Calculated properties

The ligand transfer F* + AlCl(CH3)2 → Cl* + AlF(CH3)2, which hands Cl to a top Si atom (originally bonded to 3 O and 1 F) on amorphous SiO2 with 4.1 F/nm² (1.45 nm² surface cell) was studied in transition-state theory on RPBE//r2SCAN+rVV10 (remark: r2SCAN+rVV10 missed its lab check on barriers; a higher saddle may lie on the way; one patch of a glass that a learned potential made; the products lie above the transition state), where its log10 of the rate per empty site in s⁻¹ for gas-phase reactant at 1 Torr crossing the barrier at 150 °C equals -10.3, its log10 of the rate per empty site in s⁻¹ for gas-phase reactant at 1 Torr crossing the barrier at 250 °C equals -8.4 and its log10 of the rate per empty site in s⁻¹ for gas-phase reactant at 1 Torr crossing the barrier at 350 °C equals -7.0.
Within HSE06 on r2SCAN geometries, an In atom (bonded to 5 O; 3.29 Å from the defect) at interstitial H (charge -1; as a hydroxyl; nearest metals Zn at 2.4 Å, Zn at 2.5 Å, Ga at 2.5 Å, Zn at 2.9 Å and Zn at 3.1 Å) in a-InGaZnO4 obtained at a quenching rate of 270 K ps⁻¹ (remark: such values missed their lab check, which had only other elements; a learned potential made the glass; metals trap two of the electrons, and in HSE06 such forms are almost never as stable as charge +1) is found to have a C_Q (e²qQ/h) of ¹¹⁵In of 235 MHz.